Calculated properties

ωB97M-V/SMD//B3LYP-D4 with no outer waters gives [Bi(C5H7O2)(H2O)6]2+ (solvent: water) (square antiprismatic, singlet, ligand bound by 2 carbonyl O; ligand, in any protonation state: acetylacetonate) a lowest Wiberg bond order from Bi to the ligand's carbonyl O of 0.37, a highest Wiberg bond order from Bi to the ligand's carbonyl O of 0.40, a lowest Wiberg bond order from Bi to water of 0.13 and a highest Wiberg bond order from Bi to water of 0.23.